First-principles data

Co4Mo2NbHfSi4 (space group Pm, #6) was studied in PBE, where its mean distance from Nb to its 11 nearest neighbours equals 2.733 Å and its mean distance from Hf to its 11 nearest neighbours equals 2.754 Å.